Calculated properties

| Compound | Theory | Result |
|---|---|---|
| adsorbed Mn monomer on Ru(0001) with a complete H adlayer occupying the threefold fcc sites | r²SCAN+rVV10 | d(ad–H), shortest, most stable site 1.95 Å; height above the topmost atom of the clean surface at the most stable adsorption site 1.05 Å; q_Bader at the most stable adsorption site 0.84 e; unsigned Hirshfeld spin moment of the adatom in its ground-state adsorption site 4.42 μ_B |
| a single Au adatom on Si(111), with one H on each top Si atom | r²SCAN+rVV10 | shortest distance to an H atom at the transition state of the lowest-barrier hop 1.61 Å; hTS of the easiest hop (zero at the clean surface's outermost atom) 0.13 Å; atoms-in-molecules (AIM) charge at the saddle point of the minimum-barrier hop -0.27 e; magnitude of the adatom's Hirshfeld spin moment at the transition state of the lowest-barrier hop 0.09 μ_B |